DFT results

With r2SCAN, we obtain for Co1 Pd4 Ti5 (#25) a field gradient Vzz (Co) of -1.28 ×10²¹ V/m², a field gradient's asymmetry (Co) of 0.48, a quadrupole coupling size (Co) of 12.9 MHz and a highest NQR line (Co) of 2.71 MHz.
Calculations on Pd2Tl (Pnma) with r2SCAN yield a field gradient Vzz (Tl) of 16.0 ×10²¹ V/m² and a field gradient's asymmetry (Tl) of 0.59.
Calculations on Al1 Pd5 Y3 (#74) with r2SCAN yield a field gradient Vzz (Al) of 0.51 ×10²¹ V/m², a field gradient's asymmetry (Al) of 0.63, a quadrupole coupling size (Al) of 1.80 MHz and a highest NQR line (Al) of 0.505 MHz.
With r2SCAN, we obtain for P2 S6 Ti1 (#43) a field gradient Vzz (Ti) of -1.74 ×10²¹ V/m², a field gradient's asymmetry (Ti) of 0.28, a quadrupole coupling size (Ti) of 10.4 MHz, a highest NQR line (Ti) of 2.21 MHz, a field gradient Vzz (P) of 0.31 ×10²¹ V/m² and a field gradient's asymmetry (P) of 0.93.
Calculations on Ti5NbMn4 (P4/mmm) with r2SCAN yield a field gradient Vzz (Nb) of -2.30 ×10²¹ V/m², a field gradient's asymmetry (Nb) of 0.00, a quadrupole coupling size (Nb) of 17.8 MHz and a highest NQR line (Nb) of 2.96 MHz.
With r2SCAN+rVV10, we obtain for Cs4 Sc1 Te8 Y3 (#166) a field gradient Vzz (Y) of 0.73 ×10²¹ V/m², a field gradient's asymmetry (Y) of 0.32, a field gradient Vzz (Sc) of -0.046 ×10²¹ V/m², a field gradient's asymmetry (Sc) of 0.00, a quadrupole coupling size (Sc) of 0.247 MHz and a highest NQR line (Sc) of 0.053 MHz.
Calculations on Al4 Ir1 La1 (#63) with r2SCAN yield a field gradient Vzz (La) of 9.92 ×10²¹ V/m², a field gradient's asymmetry (La) of 0.35, a quadrupole coupling size (La) of 49.4 MHz and a highest NQR line (La) of 10.5 MHz.
With r2SCAN, we obtain for F6 In1 K1 Si1 (#149) a field gradient Vzz (K) of 3.44 ×10²¹ V/m², a field gradient's asymmetry (K) of 0.00, a quadrupole coupling size (K) of 5.02 MHz, a highest NQR line (K) of 2.51 MHz, a field gradient Vzz (In) of 0.35 ×10²¹ V/m² and a field gradient's asymmetry (In) of 0.00.
Calculations on C12H17OP (P21) with r2SCAN+rVV10 yield a field gradient Vzz (P) of 1.88 ×10²¹ V/m², a field gradient's asymmetry (P) of 0.90, a field gradient Vzz (O) of 8.15 ×10²¹ V/m², a field gradient's asymmetry (O) of 0.10, a quadrupole coupling size (O) of 5.04 MHz and a highest NQR line (O) of 1.51 MHz.
With r2SCAN+U, we obtain for B1 Cs1 Fe1 O11 P3 (#62) a field gradient Vzz (B) of -0.22 ×10²¹ V/m², a field gradient's asymmetry (B) of 0.76, a quadrupole coupling size (B) of 0.215 MHz and a highest NQR line (B) of 0.118 MHz.
Calculations on Ca2Mg(AsO4)2·2H2O (#14) with r2SCAN yield a field gradient Vzz (Ca) of 2.29 ×10²¹ V/m², a field gradient's asymmetry (Ca) of 0.56, a quadrupole coupling size (Ca) of 2.26 MHz, a highest NQR line (Ca) of 0.469 MHz, a field gradient Vzz (Mg) of 1.31 ×10²¹ V/m² and a field gradient's asymmetry (Mg) of 0.17.
With r2SCAN, we obtain for scheelite-type europium(II) molybdate a field gradient Vzz (Eu) of -6.19 ×10²¹ V/m², a field gradient's asymmetry (Eu) of 0.00, a quadrupole coupling size (Eu) of 135 MHz, a highest NQR line (Eu) of 40.6 MHz, a field gradient Vzz (Mo) of 4.80 ×10²¹ V/m² and a field gradient's asymmetry (Mo) of 0.00.
Calculations on CaPd3P (P4/nmm) with r2SCAN yield a field gradient Vzz (Ca) of 0.28 ×10²¹ V/m², a field gradient's asymmetry (Ca) of 0.00, a quadrupole coupling size (Ca) of 0.274 MHz, a highest NQR line (Ca) of 0.059 MHz, a field gradient Vzz (P) of -1.24 ×10²¹ V/m² and a field gradient's asymmetry (P) of 0.00.
Calculations on Hf2Ni2Ga (P4/mbm) with r2SCAN yield a field gradient Vzz (Hf) of 17.9 ×10²¹ V/m², a field gradient's asymmetry (Hf) of 0.64, a quadrupole coupling size (Hf) of 1457 MHz, a highest NQR line (Hf) of 299 MHz, a field gradient Vzz (Ni) of 5.79 ×10²¹ V/m² and a field gradient's asymmetry (Ni) of 0.58.
Calculations on K1 O8 P2 Pu1 (#12) with r2SCAN+U yield a field gradient Vzz (K) of -2.07 ×10²¹ V/m², a field gradient's asymmetry (K) of 0.01, a quadrupole coupling size (K) of 3.02 MHz, a highest NQR line (K) of 1.51 MHz, a field gradient Vzz (P) of -5.15 ×10²¹ V/m² and a field gradient's asymmetry (P) of 0.20.
Calculations on Mg2NbCo5B2 (P4/mbm) with r2SCAN yield a field gradient Vzz (Mg) of 0.27 ×10²¹ V/m², a field gradient's asymmetry (Mg) of 0.32, a quadrupole coupling size (Mg) of 1.31 MHz, a highest NQR line (Mg) of 0.384 MHz, a field gradient Vzz (Nb) of -3.20 ×10²¹ V/m² and a field gradient's asymmetry (Nb) of 0.07.
Calculations on Mg2 Pt8 Sb1 (#123) with r2SCAN yield a field gradient Vzz (Mg) of -0.06 ×10²¹ V/m², a field gradient's asymmetry (Mg) of 0.00, a quadrupole coupling size (Mg) of 0.292 MHz, a highest NQR line (Mg) of 0.088 MHz, a field gradient Vzz (Sb) of -1.88 ×10²¹ V/m² and a field gradient's asymmetry (Sb) of 0.00.
Calculations on lutetium oxyselenide (#194) with r2SCAN yield a field gradient Vzz (Lu) of -0.24 ×10²¹ V/m², a field gradient's asymmetry (Lu) of 0.00, a quadrupole coupling size (Lu) of 20.3 MHz, a highest NQR line (Lu) of 4.35 MHz, a field gradient Vzz (O) of -1.92 ×10²¹ V/m² and a field gradient's asymmetry (O) of 0.00.
With r2SCAN, we obtain for Bi5 Ga2 O12 (#12) a field gradient Vzz (Ga) of 2.48 ×10²¹ V/m², a field gradient's asymmetry (Ga) of 0.86, a quadrupole coupling size (Ga) of 10.2 MHz and a highest NQR line (Ga) of 5.72 MHz.
Calculations on I2 Na1 Tl1 (#166) with r2SCAN+rVV10 yield a field gradient Vzz (Na) of 0.072 ×10²¹ V/m², a field gradient's asymmetry (Na) of 0.00, a quadrupole coupling size (Na) of 0.180 MHz, a highest NQR line (Na) of 0.090 MHz, a field gradient Vzz (Tl) of -3.10 ×10²¹ V/m² and a field gradient's asymmetry (Tl) of 0.00.
With r2SCAN, we obtain for Pt3 Ti3 Zn2 (#71) a field gradient Vzz (Zn) of -2.12 ×10²¹ V/m², a field gradient's asymmetry (Zn) of 0.02, a quadrupole coupling size (Zn) of 6.26 MHz and a highest NQR line (Zn) of 1.88 MHz.
Calculations on Al2 Ni2 Si1 (#164) with r2SCAN yield a field gradient Vzz (Ni) of -0.07 ×10²¹ V/m², a field gradient's asymmetry (Ni) of 0.00, a quadrupole coupling size (Ni) of 0.259 MHz, a highest NQR line (Ni) of 0.129 MHz, a field gradient Vzz (Al) of -1.70 ×10²¹ V/m² and a field gradient's asymmetry (Al) of 0.00.
Calculations on Zr6ZnAl (P4/mmm) with r2SCAN yield a field gradient Vzz (Zn) of 0.33 ×10²¹ V/m², a field gradient's asymmetry (Zn) of 0.00, a quadrupole coupling size (Zn) of 0.972 MHz, a highest NQR line (Zn) of 0.292 MHz, a field gradient Vzz (Al) of -0.08 ×10²¹ V/m² and a field gradient's asymmetry (Al) of 0.00.
Calculations on In4 Rh3 Ru1 (#123) with r2SCAN yield a field gradient Vzz (Ru) of 2.97 ×10²¹ V/m², a field gradient's asymmetry (Ru) of 0.00, a quadrupole coupling size (Ru) of 33.0 MHz and a highest NQR line (Ru) of 9.91 MHz.
With r2SCAN, we obtain for Ge1 Ni7 (#225) a field gradient Vzz (Ge) of 0.00 ×10²¹ V/m².
With r2SCAN+rVV10, we obtain for C10H11BrClNO3 (#4) a field gradient Vzz (N) of -9.17 ×10²¹ V/m², a field gradient's asymmetry (N) of 0.02, a quadrupole coupling size (N) of 4.53 MHz, a highest NQR line (N) of 3.43 MHz, a field gradient Vzz (Br) of 74.8 ×10²¹ V/m² and a field gradient's asymmetry (Br) of 0.18.
With r2SCAN, we obtain for Ti9Zn2Al (P4/mmm) a field gradient Vzz (Zn) of 0.01 ×10²¹ V/m², a field gradient Vzz (Al) of -0.20 ×10²¹ V/m², a field gradient's asymmetry (Al) of 0.00, a quadrupole coupling size (Al) of 0.692 MHz and a highest NQR line (Al) of 0.208 MHz.
With r2SCAN, we obtain for Au2 Pd1 Y1 (#69) a field gradient Vzz (Y) of 2.71 ×10²¹ V/m², a field gradient's asymmetry (Y) of 0.04, a field gradient Vzz (Pd) of 12.7 ×10²¹ V/m², a field gradient's asymmetry (Pd) of 0.95, a quadrupole coupling size (Pd) of 203 MHz and a highest NQR line (Pd) of 54.1 MHz.
Calculations on La3 Y1 (#65) with r2SCAN yield a field gradient Vzz (Y) of -1.76 ×10²¹ V/m² and a field gradient's asymmetry (Y) of 0.02.
With r2SCAN, we obtain for B2 Cs1 F8 (#12) a field gradient Vzz (Cs) of -2.60 ×10²¹ V/m², a field gradient's asymmetry (Cs) of 0.67, a quadrupole coupling size (Cs) of 0.216 MHz, a highest NQR line (Cs) of 0.044 MHz, a field gradient Vzz (B) of 1.18 ×10²¹ V/m² and a field gradient's asymmetry (B) of 0.08.
Calculations on Cr3 S8 Tl1 V2 (#8) with r2SCAN yield a field gradient Vzz (Tl) of -4.44 ×10²¹ V/m² and a field gradient's asymmetry (Tl) of 0.04.
With r2SCAN, we obtain for Ni6 Ta1 Zn5 (#65) a field gradient Vzz (Ta) of 9.99 ×10²¹ V/m², a field gradient's asymmetry (Ta) of 0.37, a quadrupole coupling size (Ta) of 766 MHz and a highest NQR line (Ta) of 162 MHz.